First-principles data

We ran DFT (PBEsol) on CaTeF6 [C2/m] and found that its mean Ca-site bond distance (CN = 6) is 2.244 Å.
We ran r2SCAN meta-GGA on CaSr4O5 [C2/m] and found that its mean Ca-site bond distance (CN = 6) is 2.485 Å.
When Zn2SnCaO4 [P2/m] is calculated with r2SCAN meta-GGA, the mean Ca-site bond distance (CN = 6) is 2.394 Å.
We ran r2SCAN meta-GGA on Ca2GeTe4 [P21/m] and found that its mean Ca-site bond distance (CN = 6) is 3.265 Å.